Calculated properties

Formula & Space group & Theory & Remark & Result & observed \\
\hline
RhO2 & I41/amd & PBE & doubtful: it includes the strain energy of another functional's geometry & energy relative to the rutile phase 192.5 meV/atom & - \\
zinc blende CuBr & - & PBEsol & - & a-axis lattice constant 5.589 Å; ρ$_{calc}$ 5.457 g/cm3; mean NN distance 2.420 Å; shortest Br nearest-neighbour distance 2.420 Å; longest Br–neighbour distance in the first coordination sphere 2.420 Å & a = 5.69 Å (zinc blende, 300 K, X-ray diffraction), density 5.26 g/cm³ (sphalerite, shock-synthesized, metastable contracted cell) \\